DFT results

Ba6Te3SCl2 [C2/m, monoclinic] was studied in r²SCAN+rVV10, where its DOS at E_F with SOC equals 0.37 per eV per atom.
Heusler TmAu2In [Fm-3m] was studied in DFT (r2SCAN), where its DOS at E_F with SOC equals 0.37 per eV per atom.
Within DFT (r2SCAN), GaPtSi [F-43m, cubic] is found to have a DOS at E_F with SOC of 0.29 per eV per atom.
Within DFT (r2SCAN), SrPtAl9 [P63/mmc] is found to have a DOS at E_F with SOC of 0.26 per eV per atom.
Within DFT (r2SCAN), AuNbTi2 [P4/mmm, tetragonal] is found to have a DOS at E_F with SOC of 1.07 per eV per atom.
Within DFT (r2SCAN), Mn11HfB [P1, triclinic] is found to have a DOS at E_F with SOC of 0.64 per eV per atom and a cohesive energy per atom with spin-orbit coupling (SOC) of 3.66 eV/atom.
Within DFT (r2SCAN), Au2CoLa6N [P21/c, monoclinic] is found to have a DOS at E_F with SOC of 0.91 per eV per atom.
W2Zr [Fd-3m, cubic] was studied in DFT (r2SCAN), where its DOS at E_F with SOC equals 0.42 per eV per atom and its cohesive energy per atom with spin-orbit coupling (SOC) equals 7.05 eV/atom.
Within DFT (r2SCAN), V2FePt9 [P4/mmm] is found to have a DOS at E_F with SOC of 0.72 per eV per atom and a cohesive energy per atom with spin-orbit coupling (SOC) of 5.45 eV/atom.
Pt7Ti [I4/mmm, tetragonal] was studied in DFT (r2SCAN), where its DOS at E_F with SOC equals 0.79 per eV per atom and its cohesive energy per atom with spin-orbit coupling (SOC) equals 5.57 eV/atom.
Within DFT (r2SCAN), TiV2Sn [Ama2] is found to have a DOS at E_F with SOC of 0.76 per eV per atom.
IrFe3 [R-3m, rhombohedral] was studied in DFT (r2SCAN), where its DOS at E_F with SOC equals 0.41 per eV per atom and its cohesive energy per atom with spin-orbit coupling (SOC) equals 5.16 eV/atom.
Pd2UGe2 [I4/mmm, tetragonal] was studied in DFT (r2SCAN), where its DOS at E_F with SOC equals 0.73 per eV per atom.
Sn2PtSrSi [I4mm, tetragonal] was studied in DFT (r2SCAN), where its DOS at E_F with SOC equals 0.27 per eV per atom.
Rh5WZr6 [Immm, orthorhombic] was studied in DFT (r2SCAN), where its DOS at E_F with SOC equals 0.72 per eV per atom and its cohesive energy per atom with spin-orbit coupling (SOC) equals 6.29 eV/atom.
Within DFT (r2SCAN), ZnMo2Hf3 [Cmmm, orthorhombic] is found to have a DOS at E_F with SOC of 0.84 per eV per atom.
AgGeTe2 [Pmn21] was studied in r²SCAN+rVV10, where its DOS at E_F with SOC equals 0.42 per eV per atom.
Within DFT (r2SCAN), Au6Ge2Bi [C2/m, monoclinic] is found to have a DOS at E_F with SOC of 0.35 per eV per atom.
Within DFT (r2SCAN), WTa7 [R-3m, rhombohedral] is found to have a DOS at E_F with SOC of 1.15 per eV per atom and a cohesive energy per atom with spin-orbit coupling (SOC) of 7.54 eV/atom.
Zn2Sr3Sb4 [C2/m, monoclinic] was studied in r²SCAN+rVV10, where its DOS at E_F with SOC equals 0.10 per eV per atom.
Within DFT (r2SCAN), Pt12RuMn3 [P4/mmm, tetragonal] is found to have a DOS at E_F with SOC of 0.75 per eV per atom and a cohesive energy per atom with spin-orbit coupling (SOC) of 5.20 eV/atom.
NiIrSn2 [Pnnm] was studied in DFT (r2SCAN), where its DOS at E_F with SOC equals 0.42 per eV per atom.
SnNiLa [P-62m, hexagonal] was studied in DFT (r2SCAN), where its DOS at E_F with SOC equals 0.24 per eV per atom.
Within DFT (r2SCAN), Au4AgY [P6/mmm, hexagonal] is found to have a DOS at E_F with SOC of 0.38 per eV per atom.